PBEsol predicts that monoclinic Cd5O12V4 in C2/c (cell parameters taken from V4Mn5O12) has a DOS near E_F (about ±0.4 eV) of 0.484 states/eV per atom, a spin polarization near the Fermi level of 82.88 % and a largest local magnetic moment (spin contribution) of 1.164 Bohr magnetons.